Simulation summary

We ran DFT-r2SCAN on SrSc8As4Se6 (P2/m) and found that its mass per unit volume is 4.65 g/cc, its energy relative to the most stable decomposition products is 24 meV per atom, its cohesive energy per atom is 5.03 eV/atom and its DOS(E$_F$) is 0.27 per eV per atom. When Al2SiO5 (P-1) is measured, the band gap is 9.4 eV (kyanite, 300 K, normal-incidence specular reflectance). When kyanite (Al2SiO5) (P-1) is calculated with DFT-HSE06, the computed bandgap energy is 7.72 eV. When Cs$_3$Cu$_6$Ti$_2$ReTe$_4$Se$_8$ (P1, No. 1) is calculated with DFT-r2SCAN, the modulus of rigidity (G) is 11 GPa and the elastic modulus is 28 GPa. We ran DFT-r2SCAN on a Cd$_2$TiSn$_2$O$_8$(31$\bar{1}$) slab (C2/m, No. 12) and found that its γ$_{surf}$ is 0.83 J/m². We ran r2SCAN+rVV10 on LiTlMg$_2$Zn$_4$S$_8$ (P$\bar{4}$2m, No. 111) and found that its cell volume per atom is 21.0 Å³/atom. We ran G₀W₀@r2SCAN (with r2SCAN's spin-orbit coupling added) on GaSi3C3N (Pm) and found that its computed direct QP gap (G₀W₀+SOC) is 4.58 eV and its computed G0W0+SOC direct–fundamental gap difference is 0.65 eV. In the lab, MoSi2 (I4/mmm) shows a Young's modulus of 407 GPa. In the lab, MoSi2 (tetragonal, I4/mmm) shows a shear modulus of 162.9 GPa (298 K, sample density 5.966 g/cm3, about 95% dense). We ran r2SCAN+rVV10 on β-MoSi$_2$ and found that its modulus of rigidity (G) is 167 GPa and its elastic modulus is 403 GPa. When Zr$_2$N$_2$Po (P2$_1$/m, No. 11) is calculated with DFT-HSE06, the computed bandgap energy is 1.07 eV.